{"formula": "V3P", "sg": "Pm-3n", "case": "Cl substituting for P, 1 in 8", "xc": "DFT-PBEsol", "electronic density of states near the Fermi level (within about 0.4 eV) [states/eV per atom]": 0.612}